Computed values

PbGeSi4N8 (Pm) by GFN1-xTB (tight binding) (remark: without LO-TO splitting) → ω_max(Γ) 956 cm⁻¹
Co4RuNi (#187) by DFT (PBEsol) → N(E) within ~0.2 eV of EF 0.979 states/eV per atom, spin polarization P close to the Fermi level -39.97 %, modulus of rigidity (Hill average) 121.9 GPa, VRH-averaged elastic modulus E 314.6 GPa, elastic stiffness constant C11 426.5 GPa, elastic stiffness constant C12 189.1 GPa